r2SCAN+U predicts that rhombohedral Li2AgFeF6 (space group R3, #146) has a barrier height ΔE for switching the polarization from +P to −P of 21.5 meV atom⁻¹.